{"compound": "Ti diffusion along the Σ5(310)[001] symmetric tilt GB in bcc W", "method": "PBEsol", "remark": "the same calculation in r2SCAN missed its lab check", "ΔE for moving the solute from its most stable bulk W site to the segregation site (negative = downhill) [eV]": 0.09}
{"compound": "interfacial diffusion of F at the W(110)/TiN(111) coincidence interface with N-terminated TiN", "system": "domain-matched at 14:13 surface unit cells, 0.8° twist, TiN carrying strains of 0.8% and -2.2%", "method": "PBEsol", "remark": "the same calculation in r2SCAN missed its lab check; an idealized interface; metastable, as the host can rebuild around the defect", "ΔE for moving the solute from its most stable bulk W site to the segregation site (negative = downhill) [eV]": -3.24}